compound	symmetry	functional	result
La2PdPt6B	R-3m, no. 166	r²SCAN	N(EF) including spin-orbit coupling 0.67 per eV per atom
C10H18CaO5	P-1, no. 2	r2SCAN+rVV10	C11 29.0 GPa; C12 15.3 GPa; C13 21.3 GPa; C22 45.7 GPa; C23 25.9 GPa; C33 115 GPa
DyAl	Pm-3m, no. 221	r²SCAN	average Bader volume per Dy atom 19.1 Å^3; average Bader volume per Al atom 26.9 Å^3
LiAu3ZrTe4	P-43m, no. 215	r2SCAN+rVV10 shifted to the HSE06 gap	long-wavelength index of refraction 3.08; electronic contribution to the dielectric constant 9.49; RI at 589 nm 3.77; threshold energy for direct absorption of 1 per micrometer 1.69 eV; computed excess of the optical onset over the energy gap 0.03 eV; threshold energy for direct absorption of 10 per micrometer 2.27 eV